Simulation summary

Task: estimate the PET-OMat-S+D3(BJ) (machine-learned potential) result for ruthenium diselenide (Pnnm).
Answer: ΔHf -0.4 eV atom⁻¹
As measured, RuSe2 (Pa-3) has a formation enthalpy of -170.55 kJ/mol.

Task: estimate the GGA-PBE result for TaSiC2 (P3m1).
Answer: ΔHf 0.1 eV atom⁻¹

Q: What does GGA-PBEsol give for ordered Sr1.5Ca0.5ZnN2 (Amm2)?
A: The ΔHf is -0.7 eV atom⁻¹.

Q: What does GGA-PBEsol give for Hf2NbCN2 (I4mm)?
A: The ΔHf is -1.5 eV atom⁻¹.

Task: estimate the PBE+D3 result for K4ZnAsP (R3m).
Answer: ΔHf -0.5 eV atom⁻¹

Q: What does GGA-PBE give for AgCu2In (P-6m2)?
A: The ΔHf is 0.2 eV atom⁻¹.

Q: What does MACE-MPA-0 (machine-learned potential) give for rocksalt zinc selenide?
A: The ΔHf is -0.4 eV atom⁻¹.
Experiment gives ZnSe (F-43m) a formation enthalpy of -163 kJ/mol (298 K).

Q: What does r²SCAN give for AuAg2In (P-6m2)?
A: The ΔHf is 0.0 eV atom⁻¹.